DFT results

r2SCAN predicts that YSn₅ (space group Cmmm, #65) has an E_f of -0.16 eV atom⁻¹.
r2SCAN gives Mg₄ZnSn (space group R3̄m, #166) an absorption cross section per particle volume (C_abs/V) for a small sphere immersed in water, 400 to 700 nm of 9.8 μm²/μm³ and an absorption cross section per particle volume (C_abs/V) for a small sphere immersed in water, 700 to 1350 nm of 12 μm²/μm³.
r2SCAN gives Y2MgAg2 (space group P4/mbm) a free-carrier plasma energy without interband screening of 4.01 eV, a lowest of the three principal unscreened plasma energies of 3.90 eV, a position of the lowest plasmon resonance of 11.31 eV, a LSPR quality factor −ε′/ε″ (λ = 633 nm) of 0.45, a solar absorptance at zero transmittance of 36 % and a VLT (10 nm film) of 36 %.
r2SCAN gives double perovskite Sr₂MgUO₆ an elastic stiffness constant C44 of 70.7 GPa, an elastic stiffness constant C55 of 62.8 GPa, an elastic stiffness constant C66 of 48.9 GPa, an elastic stiffness constant C15 of -1.0 GPa, an elastic stiffness constant C25 of 1.2 GPa and an elastic stiffness constant C35 of 0.3 GPa.